When V2TiZr2N5 (space group R3m) (uniaxially strained by -1.5% along [0001]) is calculated with DFT (PBEsol), the density of states within about 0.2 eV of the Fermi level is 0.508 states/eV per atom, the energy relative to the unstrained cell is 2.164 meV/atom and the uniaxial stress, positive in tension is -4.543 GPa.
When V3Te2Se4 (space group Cm) (-1% uniaxial strain along [010]) is calculated with optB88-vdW, the density of states within about 0.2 eV of the Fermi level is 0.567 states/eV per atom.
When NbCoSn (space group P-62m) is calculated with DFT (PBEsol) (remark: doubtful: the average over energy may be far from the value at the Fermi level itself, and can even change the other way), the density of states within about 0.2 eV of the Fermi level is 0.914 states/eV per atom.
We ran r²SCAN+rVV10 on TlPtF3 (space group Pm-3m) and found that its density of states within about 0.2 eV of the Fermi level is 0.258 states/eV per atom.
We ran r²SCAN+SOC on HfZr3Mo2Si4 (space group Amm2) ((001) plane strained biaxially by +1%) and found that its density of states within about 0.2 eV of the Fermi level is 0.334 states/eV per atom.
When HfTaS3Te (space group P3m1) is calculated with MS-PBEl (remark: doubtful), the density of states within about 0.2 eV of the Fermi level is 0.488 states/eV per atom.
When TiCo5 (space group F-43m) (at the lattice parameters of HfCo5) is calculated with LAK (remark: doubtful), the density of states within about 0.2 eV of the Fermi level is 0.986 states/eV per atom, the spin polarisation near the Fermi level is -42.05 % and the largest spin moment on one atom is 2.051 μB.
We ran DFT (r2SCAN) on Ir3AgCu2 (space group P3m1) ((10-10) plane strained biaxially by +1%) and found that its density of states within about 0.2 eV of the Fermi level is 0.798 states/eV per atom, its energy relative to the unstrained cell is 3.234 meV/atom and its mean in-plane stress, positive in tension is 4.153 GPa.